Computed values

| Compound | Space group | Functional | Maximum magnetic moment on an individual atom [μB] | μ$_{0M}$ [T] | Magnitude of the spin polarization at the Fermi level [%] | Energy of the lowest non-ferromagnetic order relative to the ferromagnetic state [meV per magnetic atom] |
|---|---|---|---|---|---|---|
| Al$_{8}$Fe$_{4}$Ir | I4/mmm, No. 139 | DFT (r2SCAN) | 0.81 | 0.00 | 0.0 | -9 |
| Fe$_{2}$Ir | P$\bar{3}$m1, No. 164 | DFT (r2SCAN) | 3.21 | 2.09 | 35 | 98 |
| NaEuW2O6 | Imm2 | DFT (r2SCAN) | 6.74 | 0.66 | 8 | 0.0 |
| Co$_{7}$Pt | P$\bar{6}$m2, No. 187 | DFT (PBE) | 1.77 | 1.51 | 67 | 97 |